Sc$_{6}$TeS$_{4}$ (C2/m) was studied in r2SCAN+rVV10, where its mean density of states in a window of roughly ±0.4 eV centred on E$_{F}$ equals 0.563 states/eV per atom. Within r²SCAN, MnFeRhGe (F-43m) (remark: without LO-TO splitting) is found to have an ω$_{max}$(Γ) of 259 1/cm. InSbS$_{3}$ (Cmc2$_{1}$) was studied in HSE06+D3, where its volume equals 24 Å3/atom. Within r²SCAN, LaNiO2 (P4/mmm) (+2.4% uniaxial strain along [001], other dimensions held) is found to have a magnetization M of 0.2 μB per atom. C$_{5}$H$_{9}$NSe$_{3}$S (P1) was studied in r2SCAN+D3(BJ), where its electron effective mass equals 1.61 m0. Within r2SCAN+rVV10, HfZrMo2S4Se4 (C2/m) (remark: doubtful: it includes the strain energy of another functional's geometry) is found to have a formation energy per atom of -1.1 eV/atom. Within MACE-MPA-0 (machine-learned potential), Hg$_{2}$SnZn$_{3}$S$_{6}$ (P1) is found to have an incompressibility of 49 GPa. InAcOSe$_{2}$ (P4/nmm) (on the lattice of AcInOS2) was studied in r²SCAN, where its electron effective mass equals 0.98 m0. palladium silicide (Pd$_{2}$Si) (P6$_{3}$/mmc) was studied in r²SCAN, where its theoretical density equals 9.422 g cm⁻³, its average nearest-neighbor distance ⟨d$_{NN}$⟩ equals 2.532 Å, its unit cell dimension a equals 4.163 Å, its c lattice constant equals 5.659 Å and its average distance from the Pd site to the atoms in its nearest-neighbour shell equals 2.749 Å. As measured, Pd2Si (P-62m) has a density of 9.6 g/cm³. Within r2SCAN+rVV10, C$_{8}$H$_{6}$O$_{4}$ (P$\bar{1}$) is found to have a theoretical band-gap energy of 2.8 eV. C$_{6}$H$_{10}$O$_{3}$ (P3$_{2}$) (at 8 GPa) was studied in rVV10 (remark: without LO-TO splitting), where its ω$_{max}$(Γ) equals 3254 1/cm. Hf3Ta2WN6 (P3m1) (-1.5% uniaxial strain along [11-20]) was studied in r²SCAN, where its theoretical band-gap energy equals 0.0 eV.